Calculated properties

crystal  case  theory  remark  result
amorphous In-Ga-Zn-O (In:Ga:Zn = 5:1:3)  O atom (bonded to 3 In; 3.38 Å from the defect) at an O vacancy holding one H (charge -1; as H on metal; the missing O was bonded to 1 Ga and 2 Zn; nearest metals In at 1.6 Å, In at 1.8 Å, Zn at 1.9 Å, Zn at 3.5 Å and In at 3.6 Å)  LAK on r²SCAN geometries  such values missed their lab check; a learned potential made the glass; it may ionize in a larger cell; metals trap two of the electrons, and in HSE06 such forms are almost never as stable as charge +1  quadrupole coupling C_Q of ¹⁷O 3.80 MHz
melt-quenched amorphous InGaZnO4 (quench rate 270 K/ps)  O atom (bonded to 2 In, 1 Ga and 1 Zn; 3.94 Å from the defect) at interstitial H (charge -1; as a hydroxyl; nearest metals Zn at 2.5 Å, In at 2.7 Å, Ga at 2.9 Å, In at 3.0 Å and In at 3.0 Å)  r2SCAN meta-GGA  such values missed their lab check; a learned potential made the glass; it may ionize in a larger cell; metals trap two of the electrons, and in HSE06 such forms are almost never as stable as charge +1  quadrupole coupling C_Q of ¹⁷O 3.12 MHz; field-gradient asymmetry η 0.23
amorphous In-Ga-Zn-O (In:Ga:Zn = 1:3:6)  O atom (bonded to 1 In, 1 Ga and 2 Zn; 3.21 Å from the defect) at interstitial H (charge +1; as a hydroxyl; nearest metals Zn at 2.4 Å, Ga at 2.4 Å, Ga at 2.5 Å, Ga at 2.5 Å and Zn at 2.6 Å)  HSE06 on r²SCAN geometries  such values missed their lab check; a learned potential made the glass; includes a lasting rearrangement of the glass  quadrupole coupling C_Q of ¹⁷O -3.42 MHz
amorphous In-Ga-Zn-O (In:Ga:Zn = 10:1:1)  O atom (bonded to 3 In; 3.89 Å from the defect) at an O vacancy (charge 0; the missing O was bonded to 3 In; nearest metals In at 1.8 Å, In at 2.3 Å, In at 2.3 Å, In at 3.1 Å and In at 3.6 Å)  r2SCAN meta-GGA  such values missed their lab check; a learned potential made the glass; it may ionize in a larger cell  quadrupole coupling C_Q of ¹⁷O 5.45 MHz; field-gradient asymmetry η 0.44
amorphous In-Ga-Zn-O (In:Ga:Zn = 4:1:1)  O atom (bonded to 1 In, 1 Ga and 1 Zn; to 2 In, 1 Ga and 1 Zn without the defect; 3.11 Å from the defect) at an O vacancy holding one H (charge +1; as H on metal; the missing O was bonded to 2 In, 1 Ga and 1 Zn; nearest metals In at 2.1 Å, Ga at 2.1 Å, In at 2.2 Å, Zn at 2.4 Å and Zn at 3.4 Å)  r2SCAN meta-GGA  such values missed their lab check; a learned potential made the glass  quadrupole coupling C_Q of ¹⁷O 3.51 MHz; field-gradient asymmetry η 0.58
amorphous In-Ga-Zn oxide (In:Ga:Zn = 1:1:2)  O atom (bonded to 1 In, 1 Ga and 1 Zn at 1.79 to 2.13 Å), defect-free, quenched sample 2  r2SCAN meta-GGA  such values missed their lab check; a learned potential made the glass  quadrupole coupling C_Q of ¹⁷O 5.65 MHz; field-gradient asymmetry η 0.34
amorphous In-Zn oxide (In:Zn = 1:3)  O atom (bonded to 2 In and 2 Zn; 3.68 Å from the defect) at interstitial H (charge -1; as a hydroxyl; nearest metals In at 2.3 Å, Zn at 2.4 Å, Zn at 2.6 Å, In at 2.7 Å and Zn at 2.7 Å)  LAK on r²SCAN geometries  such values missed their lab check; a learned potential made the glass; it may ionize in a larger cell; metals trap two of the electrons, and in HSE06 such forms are almost never as stable as charge +1; the sign means little, as η is near 1  quadrupole coupling C_Q of ¹⁷O 1.46 MHz
amorphous In-Ga-Zn-O (In:Ga:Zn = 2:2:1)  O atom (bonded to 1 In, 1 Ga and 1 Zn at 1.88 to 2.08 Å), non-defective cell, melt-quench realization 1  HSE06 on r²SCAN geometries  such values missed their lab check; a learned potential made the glass  quadrupole coupling C_Q of ¹⁷O 3.65 MHz
amorphous In-Ga-Zn-O (In:Ga:Zn = 4:2:3)  O atom (bonded to 3 In; 3.10 Å from the defect) at interstitial H (charge -1; as H on metal; nearest metals In at 1.9 Å, In at 2.1 Å, In at 3.0 Å, Zn at 3.3 Å and Ga at 3.6 Å)  r2SCAN meta-GGA  such values missed their lab check; a learned potential made the glass; usually not the lowest form at this charge  quadrupole coupling C_Q of ¹⁷O 5.05 MHz; field-gradient asymmetry η 0.17
amorphous In-Ga-Zn-O (In:Ga:Zn = 2:1:1)  O atom (bonded to 2 In and 1 Ga at 1.83 to 2.15 Å), non-defective cell, melt-quench realization 6  r2SCAN meta-GGA  such values missed their lab check; a learned potential made the glass  quadrupole coupling C_Q of ¹⁷O 4.00 MHz; field-gradient asymmetry η 0.45
In2O3 in the amorphous phase  O atom (bonded to 3 In; 3.73 Å from the defect) at an O vacancy (charge 0; the missing O was bonded to 3 In; nearest metals In at 1.7 Å, In at 2.1 Å, In at 2.3 Å, In at 3.3 Å and In at 4.0 Å)  r2SCAN meta-GGA  such values missed their lab check; a learned potential made the glass; the structure isn't a minimum in HSE06; it may ionize in a larger cell  quadrupole coupling C_Q of ¹⁷O 4.48 MHz; field-gradient asymmetry η 0.63
amorphous In-Ga-Zn-O (In:Ga:Zn = 1:1:4)  O atom (bonded to 4 Zn; 3.24 Å from the defect) at an O vacancy (charge 0; the missing O was bonded to 4 Zn; nearest metals Zn at 1.7 Å, Zn at 1.8 Å, Zn at 2.0 Å, Zn at 2.1 Å and Zn at 2.8 Å)  r2SCAN meta-GGA  such values missed their lab check; a learned potential made the glass  quadrupole coupling C_Q of ¹⁷O -1.48 MHz; field-gradient asymmetry η 0.20
amorphous In-Ga-Zn-O (In:Ga:Zn = 1:2:1)  O atom (bonded to 2 Ga and 1 Zn; 3.55 Å from the defect) at an O vacancy (charge +2; the missing O was bonded to 1 In and 2 Ga; nearest metals Ga at 2.0 Å, In at 2.4 Å, Ga at 2.6 Å, Zn at 2.6 Å and In at 3.2 Å)  r2SCAN meta-GGA  such values missed their lab check; a learned potential made the glass; includes a lasting rearrangement of the glass  quadrupole coupling C_Q of ¹⁷O 5.22 MHz; field-gradient asymmetry η 0.45
amorphous In-Ga-Zn-O (In:Ga:Zn = 3:1:1)  O atom (bonded to 2 In and 2 Zn; 3.28 Å from the defect) at an O vacancy (charge 0; the missing O was bonded to 3 In and 1 Ga; nearest metals In at 1.7 Å, Ga at 1.7 Å, In at 2.6 Å, In at 2.8 Å and In at 3.5 Å)  HSE06 on r²SCAN geometries  such values missed their lab check; a learned potential made the glass  quadrupole coupling C_Q of ¹⁷O 2.64 MHz
Ga2O3 in the amorphous phase  O atom (bonded to 4 Ga; 3.62 Å from the defect) at interstitial H (charge -1; as H on metal; nearest metals Ga at 1.6 Å, Ga at 2.8 Å, Ga at 2.9 Å, Ga at 3.0 Å and Ga at 3.2 Å)  r2SCAN meta-GGA  such values missed their lab check; a learned potential made the glass; usually not the lowest form at this charge  quadrupole coupling C_Q of ¹⁷O -2.48 MHz; field-gradient asymmetry η 0.76
amorphous In-Ga-Zn-O (In:Ga:Zn = 5:1:6)  O atom (bonded to 2 In, 1 Ga and 1 Zn; 3.78 Å from the defect) at interstitial H (charge -1; as a hydroxyl; nearest metals Zn at 2.4 Å, Zn at 2.5 Å, In at 2.6 Å, In at 2.6 Å and In at 3.1 Å)  HSE06 on r²SCAN geometries  such values missed their lab check; a learned potential made the glass; it may ionize in a larger cell; metals trap two of the electrons, and in HSE06 such forms are almost never as stable as charge +1; includes a lasting rearrangement of the glass  quadrupole coupling C_Q of ¹⁷O 3.98 MHz
amorphous In-Ga-Zn-O (In:Ga:Zn = 1:4:1)  O atom (bonded to 2 Ga and 1 Zn; 3.02 Å from the defect) at an O vacancy (charge 0; the missing O was bonded to 3 Ga; nearest metals Ga at 1.6 Å, Ga at 1.7 Å, Ga at 2.4 Å, Ga at 2.8 Å and Ga at 3.2 Å)  HSE06 on r²SCAN geometries  such values missed their lab check; a learned potential made the glass  quadrupole coupling C_Q of ¹⁷O 5.44 MHz